According to LDA on r2SCAN+rVV10 geometries, substitutional Zn on the Al site at the 180° domain wall lying in the (10$\bar{1}$0) plane of wurtzite AlN (zigzag inversion domain wall IDB*, defect charge -1, one defect in every 185 Å² of wall plane, wall held planar throughout its motion) (remark: not checked against measurements; uncorrected for its images' field, which can attract the wall) has an E$_a$ for the wall step through the defect, easier direction of 5.405 eV, an energy barrier for the DW to step through the point defect, hard direction of motion of 5.620 eV, an overall DW propagation barrier across the defect site (easier direction) of 5.874 eV and an overall DW propagation barrier across the defect site (harder direction) of 5.895 eV.
At the r2SCAN+rVV10 level, substitutional Ca on the Zn site at the 180° domain wall lying in the (21$\bar{3}$0) plane of wurtzite ZnO (IDB* domain wall, kink-to-kink distance 2½ cells, step carried by the kinks already present, charge state q = 0, planar defect density of 1 per 89 Å² of wall) (remark: not checked against measurements) shows an E$_a$ for the wall step through the defect, easier direction of 0.364 eV, an energy barrier for the DW to step through the point defect, hard direction of motion of 0.370 eV, an overall DW propagation barrier across the defect site (easier direction) of 0.611 eV, an overall DW propagation barrier across the defect site (harder direction) of 0.663 eV and an activation energy for motion of an equal area of pristine domain wall of 0.491 eV.
According to LDA on r2SCAN+rVV10 geometries, Gd in place of Zr at the 180° domain wall on (100) in polar orthorhombic (Pca21) ZrO2 (with the tetragonal pattern kept and the polar layers in register, charge -1, defect at (0, 0, 0) of the non-polar parent's cell, one defect per 51 Å² of wall, wall moving with oxygen staying in its cation tetrahedron) (remark: not checked against measurements; the fixed cell favours places midway through a step; depends on the cell's width; uncorrected for its images' field, which can attract the wall) has an E$_a$ for the wall step through the defect, easier direction of 0.027 eV, an energy barrier for the DW to step through the point defect, hard direction of motion of 0.030 eV, an overall DW propagation barrier across the defect site (easier direction) of 0.252 eV and an overall DW propagation barrier across the defect site (harder direction) of 0.257 eV.
At the LDA on r2SCAN+rVV10 geometries level, substitutional Lu on the Al site at the 180° domain wall lying in the (10$\bar{1}$0) plane of wurtzite AlN (zigzag inversion domain wall IDB*, defect charge 0, one defect in every 185 Å² of wall plane, wall held planar throughout its motion) (remark: not checked against measurements) shows an E$_a$ for the wall step through the defect, easier direction of 5.715 eV, an energy barrier for the DW to step through the point defect, hard direction of motion of 5.840 eV, an overall DW propagation barrier across the defect site (easier direction) of 5.850 eV, an overall DW propagation barrier across the defect site (harder direction) of 5.850 eV and an activation energy for motion of an equal area of pristine domain wall of 5.791 eV.